With HSE06, we obtain for Sr on Hf's site next to Sr on Hf's site in HfZrO4 (Pc) (an ordered alloy) (remark: the host may rearrange around Sr_Hf–Sr_Hf(+1); a lower state of Sr_Hf–Sr_Hf(+1) may be missing; the host may rearrange around Sr_Hf(+2)) a pairing energy (energy cost of separating the pair) for Fermi level at the host's own trapped hole's level of -0.09 eV.
Calculations on CaCo2F6(10-10) surface (P-31m) (terminated by a half-occupied layer of CaF2 over CoF2, from the bulk band edges) with HSE06 yield an electron affinity χ of 1.67 eV.
Calculations on Zn2Ti3O8 (P4332) with r2SCAN yield an E above hull of 0.0 meV atom⁻¹, an atomization energy per atom of 5.88 eV per atom and a theoretical density of 4.55 g/cm^3. Measurements on it find a density of 4.52 g/cm³ (ordered spinel, X-ray density).
With r²SCAN with HSE06 band edges, we obtain for La on Sr's site in SrSeO4 (P21/c) (in equilibrium with the phases into which the crystal would decompose) (remark: further charges may be stable) a defect formation energy of the +1 charge state for EF at the valence band edge of -2.93 eV.